Simulation summary

| compound | symmetry | system | theory | remark | result |
|---|---|---|---|---|---|
| diamond cubic Si | Fd-3m | interstitial C adjacent to a substitutional As impurity, M_tot = 0 μ_B at q = +1, M_tot = 1 μ_B at q = 0, metastable state at q = 0 | DFT-r2SCAN | such values missed their lab check | PL FWHM (0 K, electron capture, initial charge +1) 0.03 eV; 0 K emission peak width (FWHM) for capture of a VBM hole by the 0 charge state 0.13 eV |
| amorphous InGaZnO₄ with a low mass density of 5.24 g cm⁻³ | - | O atom (bonded to 1 In, 1 Ga and 1 Zn; 1.92 Å from the defect) at interstitial H (charge +1; as a hydroxyl; nearest metals Ga at 2.3 Å, Zn at 2.6 Å, Zn at 2.8 Å, Ga at 3.3 Å and In at 3.5 Å) | DFT-r2SCAN | such values missed their lab check; a learned potential made the glass | ¹⁷O quadrupolar coupling constant C_Q 2.85 MHz; quadrupolar asymmetry parameter ηQ 0.29 |
| carbon–bismuth neutral-atom pair in isolation | - | head-on approach along the lowest potential curve found, at the stated c.m. energy | scalar-relativistic Hartree-Fock | not checked against measurements | apsis of the collision at 300 eV 0.687 angstrom; apsis of the collision at 1000 eV 0.4695 angstrom; apsis of the collision at 3000 eV 0.3097 angstrom |
| 4H-SiC slab with SiO₂-covered polar surfaces | - | C atom (bonded to 4 Si at 1.85 to 1.90 Å; 3.4 Å from the defect's centre; 0.7 Å into the 4H-SiC from the interface at the C face (000-1) of 4H-SiC) at interstitial H (charge -1; 1.7 Å into the amorphous SiO2 from the interface at the C face (000-1) of 4H-SiC) in a stack | HSE06 ΔSCF | atoms' shifts narrowly missed their lab check; one small model of the interface; atoms move off their sites | C 1s core-level shift relative to the mean binding energy inside defect-free 4H-SiC -0.47 eV |
| wurtzite AlN:Hf with 6.25% cation-site substitution and 2.08% of cation sites vacant for charge compensation | - | (0001)-oriented film at -2% biaxial strain, single Al₄₄Hf₃N₄₈ special quasirandom structure, monodomain | r2SCAN+rVV10 | not checked against measurements | C11 403 GPa; C12 167 GPa; C13 114 GPa; C33 385 GPa; C44 101 GPa |
| the gas-phase reaction Hf(CH3O)(MeCp)2(CH3) + cyclo[OSiH2OSiH2] → Hf(OSiH2OSiH2OCH3)(MeCp)2(CH3) | - | second reactant: a molecular model of a siloxane ring of two Si; surface modeled: silica | transition-state theory with Eckart tunneling on r2SCAN-D4//ωB97X-D3(BJ) | not checked against measurements; in ωB97M-V at 300 °C it's limited by collisions, so only an upper bound; overstated, as the saddle lies below the reactants | log10(k∞/cm³ molecule⁻¹ s⁻¹) at 100 °C -9.6; log10(k∞/cm³ molecule⁻¹ s⁻¹) at 200 °C -9.5; log10(k∞/cm³ molecule⁻¹ s⁻¹) at 300 °C -9.6; log10(k∞/cm³ molecule⁻¹ s⁻¹) at 400 °C -10.2 |
| pristine (111) facet of Ni | - | ordered monolayer of the thiol C4H10S (R-SH → RS* + ½ H2, R = butyl), 5.5 molecules/nm², 2 per cell | optB88-vdW on rev-vdW-DF2 geometries | not checked against measurements; uncertain by about 0.2 μB | change in spin moment of the ferromagnetic slab upon adsorption -0.3 μB per molecule |
| PtHg2 | P4/mmm | r2SCAN structure | r2SCAN + spin-orbit coupling | the lattice has imaginary phonons at 295 K in one or more functionals | a-axis ρ₀λ figure of merit in the constant-mean-free-path approximation 12.0 ×10⁻¹⁶ Ω m²; ρ₀λ product along c (constant mean free path approximation) 18.9 ×10⁻¹⁶ Ω m²; resistivity-mean free path product ρλ in the constant-λ approximation (from the orientationally averaged conductivity) 13.6 ×10⁻¹⁶ Ω m² |
| fragmentation of a free BiF molecule into Bi⁺ + F⁻ by inelastic electron scattering | - | - | CCSD(T)//ωB97X-D3(BJ) | not checked against measurements; an atom's spin-orbit lowering may be too small | thermochemical threshold at 0 K 7.82 eV |
| NH₃ on the bare AlN(10-10) surface | - | non-dissociative adsorption, θ = 1.08 nm⁻² | RPBE-D3//r2SCAN+rVV10 | not checked against measurements | binding energy to the surface (negative if bound) -1.73 eV |
| gas-phase reaction TaMe4 → TaMe3 + Me | - | - | a collision-limit estimate on ωB97M(2)//PBE0-D3(BJ) | not checked against measurements; a ground state's spin is unsure | upper bound on log10(k∞/s⁻¹) at 200 °C -15.3; upper bound on log10(k∞/s⁻¹) at 300 °C -9.5; upper bound on log10(k∞/s⁻¹) at 400 °C -5.4 |
| w-CoO(0001) with a bridging OH density of 5.7 × 10¹⁴ cm⁻² (Co native oxide model) | - | H2 adsorbed on a full inhibitor layer of aniline (bound by aniline + OH* → C6H6N* + H2O; 3.6 per nm²), in-plane cell area 1.40 nm² | transition-state theory on rev-vdW-DF2//r2SCAN+rVV10 | r2SCAN+rVV10 missed its lab check on layers' densities and losses; includes a rearrangement of the surface; the reference surface relaxed to a lower form; this method nearly closes the oxide's gap | base-10 logarithm of the rate constant for desorption of the intact molecule in s⁻¹ at 150 °C 12.1; base-10 logarithm of the rate constant for desorption of the intact molecule in s⁻¹ at 250 °C 12.3; base-10 logarithm of the rate constant for desorption of the intact molecule in s⁻¹ at 350 °C 12.5; base-10 logarithm of the rate constant for desorption of the intact molecule in s⁻¹ at 450 °C 12.6 |
| single Fe atom on freestanding pristine monolayer 1T-PtS₂ | - | - | r2SCAN+rVV10 | not checked against measurements; a trap on the path costs more to leave; assumes that the spin changes freely | activation energy for penetration of the sheet from the site where it lands 0.92 eV |
| gaseous GeMe3(acac) | - | name: (acetylacetonato)trimethylgermane | binary-encounter-Bethe (BEB) theory on Hartree-Fock orbitals with an ωB97M-V threshold | not checked against measurements | peak value of the total electron ionisation cross-section Q_ion 25.7 Å²; incident electron energy at maximum ionization cross section 78 eV |
| TiN(100) (clean surface) | - | C atom (bonded to 3 H and C) of intact adsorbed EtCOOH, at a coverage of 0.86/nm² | r2SCAN ΔSCF on r2SCAN+rVV10 geometries | its lab check passed, but had no case like this; at best metastable, as a reacted form is lower; the hole is probably overscreened in this small cell; a charge-transfer final state, so the main line may lie higher | EB(C 1s) (EF = 0, calibrated to one experimental line) 286.83 eV |
| H₂O(a) + O(a) → 2 OH(a) step on the CoSi(100) slab with both Co and Si in the terminating layer | - | - | harmonic transition-state theory on optB88-vdW//rev-vdW-DF2 | the same calculation in rev-vdW-DF2 missed its lab check on barriers; a lower minimum lies just before the saddle | log₁₀(k1/s⁻¹), forward step, per site with θ = 1 for each adsorbed reactant, T = 200 °C 12.6; log₁₀(k1/s⁻¹), forward step, per site with θ = 1 for each adsorbed reactant, T = 300 °C 12.5; log₁₀(k1/s⁻¹), forward step, per site with θ = 1 for each adsorbed reactant, T = 400 °C 12.4 |
| amorphous In-Zn-O with In:Zn = 1:3 | - | O atom (bonded to 1 In and 3 Zn; 3.33 Å from the defect) at an O vacancy (charge 0; the missing O was bonded to 1 In and 3 Zn; nearest metals Zn at 1.7 Å, Zn at 1.8 Å, In at 2.0 Å, Zn at 2.4 Å and In at 3.3 Å) | DFT-r2SCAN | such values missed their lab check; a learned potential made the glass | ¹⁷O quadrupolar coupling constant C_Q 1.89 MHz; quadrupolar asymmetry parameter ηQ 0.49 |
| β-Si₃N₄(0001) surface with OH and NH densities of 6.0 and 6.0 nm⁻², respectively | - | reaction O-H* + butanal → O-(butanal·H)*, in-plane cell area 1.50 nm² | rev-vdW-DF2//r2SCAN+rVV10 | r2SCAN+rVV10 missed its lab check on barriers; an unconfirmed saddle; the slab has a lower form | activation barrier from the adsorbed state 0.71 eV; apparent barrier (transition state vs. separated reactants) 0.02 eV |
| second intermediate in the aqueous cleavage of the Si-O bond of Si(OSiH3)2(OH)-OSiH3 (a cluster model of SiO2) by acetic acid | - | 3 further explicit waters, etchant at 1 mol/L, associative path; at this point: adduct | ωB97M-V/SMD//B3LYP-D4 | - | Wiberg bond order (WBO) of the silicon–oxygen bond to the leaving group 0.41; central Si atomic charge (IAO) 1.87 e; leaving O atom charge (IAO) -0.84 e |
| In-doped SrTiO₃ perovskite with 1 In on Ti sites and 1 interstitial hydrogen per 4 f.u. | - | lowest-energy configuration found, zero stress, space group P1, pseudocubic axes with a ≤ b ≤ c | r2SCAN+rVV10 | not checked against measurements; the cell is polar, so this may be a frozen ferroelectric's response; omits the quantum motion that keeps real SrTiO3 non-polar; includes local shifts around the defects | ionic contribution to the polarization based on formal charges 13.5 μC/cm2 |
| OH adsorbed on Al-terminated Al3Ti(110) | - | - | optB88-vdW//rev-vdW-DF2 | the same calculation in rev-vdW-DF2 missed its lab check | ΔE_form (ref. H₂O(g) and H₂(g)) -1.36 eV |
| lutetium-doped HfO₂, monoclinic P21/c polymorph, 12.5% cation-site substitution, 3.12% of O sites vacant as compensation | - | zero external stress, random alloy modelled by one Hf₂₈Lu₄O₆₂ SQS | r2SCAN+rVV10 | - | εr^S (static, mean) 16.4; smallest principal component of the clamped static dielectric tensor 14.0; intermediate principal value of the clamped static dielectric tensor 16.9; largest eigenvalue of the static dielectric tensor at fixed strain 18.3 |
| amorphous 1:1:2 indium-gallium-zinc oxide | - | In atom (bonded to 6 O; 3.77 Å from the defect) at interstitial H (charge -1; as a hydroxyl; nearest metals Zn at 2.4 Å, Zn at 2.5 Å, Zn at 2.6 Å, In at 2.8 Å and Zn at 3.1 Å) | DFT-r2SCAN | not checked against measurements; a learned potential made the glass; it may ionize in a larger cell; metals trap two of the electrons, and in HSE06 such forms are almost never as stable as charge +1; without the cell's charged background, about 0.2 eV higher per unit of positive charge; with the core hole its sign may differ | initial-state In 1s core-level binding energy shift relative to the In average in the defect-free film 0.14 eV; initial-state contribution to the In 1s binding energy shift, referenced to the same atom with no defect present 0.05 eV |
| CNC(CH₃)NC* + O* → CNC(CH₂)NC* + OH* on Rh(111) | - | - | harmonic transition-state theory on RPBE//rev-vdW-DF2 | - | log₁₀(k1/s⁻¹), forward step, per site with θ = 1 for each adsorbed reactant, T = 200 °C -6.3; log₁₀(k1/s⁻¹), forward step, per site with θ = 1 for each adsorbed reactant, T = 300 °C -3.0; log₁₀(k1/s⁻¹), forward step, per site with θ = 1 for each adsorbed reactant, T = 400 °C -0.7; base-10 logarithm of the per-site reverse rate constant in s⁻¹ at 300 °C and unit coverages 6.8 |